First-principles data

monoclinic Ti3CuAl2 (P2/m, no. 10), +4.5% shear strain between [001] and [010]; LDA; average DOS within approximately ±0.4 eV of the Fermi level: 0.928 states/eV per atom; energy relative to the unstrained structure: 6.204 meV atom⁻¹; shear stress: 3.016 GPa
orthorhombic W2C (Pbcn, no. 60), -1.6% uniaxial strain along [001]; PBEsol; average DOS within approximately ±0.4 eV of the Fermi level: 0.476 states/eV per atom; energy relative to the unstrained structure: 4.181 meV atom⁻¹; uniaxial stress σ (positive in tension): -6.612 GPa
rhombohedral K2Si3C (R32, no. 155); PBE; average DOS within approximately ±0.4 eV of the Fermi level: 0.528 states/eV per atom
trigonal Ta3Pb3C4Ge2 (P3m1, no. 156); rev-vdW-DF2 (remark: doubtful); average DOS within approximately ±0.4 eV of the Fermi level: 0.537 states/eV per atom
HfTi2N3 (C2/m); PBE; average DOS within approximately ±0.4 eV of the Fermi level: 0.398 states/eV per atom
orthorhombic ordered Hf0.25Zr0.25Ti0.5Se2 (Pmm2, no. 25); r2SCAN (remark: doubtful); average DOS within approximately ±0.4 eV of the Fermi level: 0.463 states/eV per atom; spin polarization ratio near the Fermi energy: 55.74 %
monoclinic Hf2NbTi3C6 (C2/m, no. 12), -2.4% biaxial strain in the (001) plane; SCAN; average DOS within approximately ±0.4 eV of the Fermi level: 0.187 states/eV per atom
trigonal TaSiGe2 (P3m1, no. 156); WC; average DOS within approximately ±0.4 eV of the Fermi level: 0.585 states/eV per atom
YInGeMoS8 (I-4m2); SCAN (remark: doubtful); average DOS within approximately ±0.4 eV of the Fermi level: 0.193 states/eV per atom
rhombohedral Co3NiSi8 (R-3m, no. 166), -3% uniaxial strain along [1-100]; PBEsol; average DOS within approximately ±0.4 eV of the Fermi level: 0.274 states/eV per atom
tetragonal Hf3Nb2O10 (I4/mmm, no. 139); PBEsol; average DOS within approximately ±0.4 eV of the Fermi level: 0.532 states/eV per atom
Ti3C2Ge MAX phase; r2SCAN; average DOS within approximately ±0.4 eV of the Fermi level: 0.305 states/eV per atom
monoclinic ordered W0.75Mo0.25Ge0.5Si1.5 (C2/m, no. 12), -3% biaxial strain in the (100) plane; PW91; average DOS within approximately ±0.4 eV of the Fermi level: 0.154 states/eV per atom
RuCo2NiSi8 (C2/m), at 3 GPa; PBE; average DOS within approximately ±0.4 eV of the Fermi level: 0.359 states/eV per atom
orthorhombic Hf5TaN6 (Amm2, no. 38), -0.8% biaxial strain in the (001) plane; PBE; average DOS within approximately ±0.4 eV of the Fermi level: 0.275 states/eV per atom; energy relative to the unstrained structure: 2.918 meV atom⁻¹; average in-plane normal stress (+ tensile, − compressive): -4.975 GPa
NbWSn2S8 (Cm), +3% uniaxial strain along [100]; PBE+D3(BJ); average DOS within approximately ±0.4 eV of the Fermi level: 0.362 states/eV per atom; energy relative to the unstrained structure: 1.045 meV atom⁻¹; uniaxial stress σ (positive in tension): 0.685 GPa